{"formula": "m-HfO2", "case": "Sc_Hf-Y_Hf associate", "xc": "HSE06", "remark": "the host may rearrange around Sc_Hf–Y_Hf(+2); shallow levels aren't counted", "highest thermodynamically stable charge state [e]": 2}